First-principles data

DFT-PBEsol run on Sr-Ti co-doped wurtzite AlN with 4.17% Sr and 4.17% Ti on the cation sites, fully relaxed, one Al44Sr2Ti2N48 SQS, uniform switching through the layered hexagonal (P6_3/mmc) structure (remark: not checked against measurements) finished: polarization switching barrier = 201.0 meV per formula unit, energy difference between the reversed and initial states at fixed dopant positions = 7.9 meV per formula unit, Ps along c (ΔP/2) = 129.5 μC/cm²
LC-ωPBE-D3(BJ)/SMD//B3LYP-D4 run on the aqueous cleavage of the Si-H bond of SiF3-H by OH⁻ with N(CH3)4⁺, 3 further explicit waters, etchant at 1 mol/L, its parts already together, an alternative to the lowest path found, associative path (remark: this method missed its lab check; rough, as a constrained structure stands in for a saddle) finished: Gibbs free energy of activation ΔG‡ at 25 °C for the greatest climb from the reactants or any previously reached minimum = 110.9 kJ/mol
DFT (r2SCAN) run on non-crystalline Ga-Zn oxide of metal composition Ga:Zn = 1:1, Zn atom (neighbours O at 1.87, 1.89 and 2.02 Å; nearest metal Zn at 2.65 Å; 2.58 Å from the defect) at interstitial H (charge +1; as a hydroxyl; nearest metals Zn at 2.2 Å, Ga at 2.3 Å, Zn at 2.4 Å, Zn at 2.6 Å and Ga at 2.6 Å) (remark: such values missed their lab check; a learned potential made the glass) finished: nuclear quadrupole coupling constant C_Q of ⁶⁷Zn = 46.4 MHz, asymmetry parameter η of the electric field gradient tensor = 0.75
r2SCAN on r2SCAN+rVV10 geometries run on free-standing (111) slab of polar orthorhombic (Pca21) HfO2 with 5 cation layers, polar along c, 1 × (2 N in place of 3 O) on each face of the 45 Å² cell (remark: not checked against measurements) finished: E_vac(P+ face) − E_vac(P− face) = -1.49 eV